Simulation summary

GaN with 12.5% cation-site Si doping compensated by 4.17% cation-site vacancies in the layered-hexagonal (h-BN-type) phase, layers held planar, no applied stress, one SQS realization with cell contents Ga<sub>40</sub>Si<sub>6</sub>N<sub>48</sub> by r²SCAN+rVV10 (remark: not checked against measurements) → E − E<sub>wz</sub> 434.3 meV per formula unit
CH<sub>3</sub>C(CH<sub>2</sub>)CH<sub>3</sub>* + O* → CH<sub>3</sub>C(CH<sub>2</sub>)CH<sub>2</sub>* + OH* step on the (321) surface of Mo by optB88-vdW//rev-vdW-DF2 (remark: the same calculation in rev-vdW-DF2 missed its lab check) → activation energy E<sub>a</sub> (reference: reactants adsorbed separately) 1.23 eV
single Zn_Si defect 1.4 Å beneath the Si-terminated NiSi<sub>2</sub>(111) surface by BEEF-vdW on rescaled rev-vdW-DF2 geometries (remark: the same calculation in rev-vdW-DF2 missed its lab check on pure metals) → formation energy of substitutional Zn on the Si site (referenced to the elemental solids) 0.16 eV, E<sub>seg</sub> (vs. equivalent site 4.6 Å deep, negative when this site is preferred) 0.44 eV
hydroxylated monoclinic HfO2(-111), with 2.3 terminal OH and 2.3 bridging OH per nm², C atom (in C7H9Ru; bonded to 2 H and 2 C) of the adsorbed product of the step O-H* + Ru(EtCp)2 → O-Ru(EtCp)* + EtCpH, coverage 0.76 per nm² by PBEsol ΔSCF on r²SCAN+rVV10 geometries (remark: not checked against measurements; the product may have lower forms) → core-level C 1s binding-energy shift (relative to C bonded to 2 H and 2 C in gaseous Ru(EtCp)2) -0.23 eV
non-crystalline In<sub>2</sub>O<sub>3</sub>, O atom (bonded to 4 In; 3.20 Å from the defect) at an O vacancy holding one H (charge +1; as H on metal; the missing O was bonded to 4 In; nearest metals In at 1.9 Å, In at 2.2 Å, In at 2.3 Å, In at 2.5 Å and In at 3.7 Å) by LAK on r²SCAN geometries (remark: such values missed their lab check; a learned potential made the glass) → electric quadrupole coupling constant C_Q of the O-17 nucleus -1.91 MHz
amorphous SiO<sub>2</sub> with a surface OH density of 4.1 nm⁻², loss peak (mostly the O-H stretch of OH bonded to Si) in the infrared difference spectrum (after less before, reacting groups only, field normal to the surface, 20 cm-1 line width) of the step O-H* + SiH3(NiPr2) → O-SiH3* + HNiPr2, simulation cell of 1.5 nm² by r²SCAN+rVV10 (remark: not checked against measurements; one small patch, and a learned potential made the glass; the product may have lower forms) → equivalent single-line IR intensity of the bleach (peak-height basis, per cell) 110 km/mol
OH on unpassivated, bare Ir(111), associative (non-dissociative) adsorption at 0.98 nm⁻² by rev-vdW-DF2 (remark: the same calculation in r2SCAN+rVV10 missed its lab check) → energy of adsorption, negative when adsorption is favorable -2.80 eV
gas-phase dissociation BMe3(NH3) → BMe2(NH3) + CH3 by r²SCAN-D4//ωB97X-D3(BJ) (remark: not checked against measurements) → D_0 3.75 eV
bare W(110), bis(cyclopentadienyl)dimethylhafnium adsorbed on a full inhibitor layer of acetic acid (bound by AcOH → C2H3O2* + ½ H2; 7.4 per nm²), less one molecule per cell,, 1.48 nm² cell, gas at 10 Pa by transition-state theory on optB88-vdW//r²SCAN+rVV10 (remark: not checked against measurements; with estimated vibrations) → log10(equilibrium coverage) of the molecularly adsorbed species at 250 °C, as a fraction of sites and with reactions neglected -8.9
adsorbed copper cluster of 3 atoms on clean AlN(10-10), best structure from the search, no reaction with the substrate by rev-vdW-DF2 (remark: the same calculation in r2SCAN+rVV10 missed its lab check) → binding energy per atom relative to isolated adatoms (positive = bound) 0.59 eV, dissociation energy for loss of one atom as an isolated adatom 0.77 eV, E<sub>f</sub>/atom, referenced to the bulk metal 0.87 eV, average binding energy per atom of the supported cluster, free-atom reference (positive = bound) 2.73 eV
bare NiAl(110), C atom (in C5O5W; bonded to O and W; one of 4 alike) of reacted W(CO)6 (split into C5O5W (on Al and Ni) and CO (on Ni)), coverage 1.08 per nm² by RPBE ΔSCF on r²SCAN+rVV10 geometries (remark: its lab check passed, but had no case like this; other products may be lower) → C 1s BE (vs. E<sub>F</sub>, one-point calibration to experiment) 285.83 eV
Ruddlesden-Popper Sr4Ti3O10 with 2 Al for Ti and 1 O vacancy in 2 formula units, lowest arrangement found, stress-free, space group Amm2, the ideal Ruddlesden-Popper cell's axes a ≤ b, single domain at 0 K and fixed strain by DFT-PBEsol (remark: the same calculation in r2SCAN+rVV10 missed its lab check) → average static permittivity ⟨ε<sub>s</sub>⟩ 44.7, total (electronic + ionic) dielectric constant along a 54.1, static dielectric constant along b 54.1, static dielectric constant along c 25.9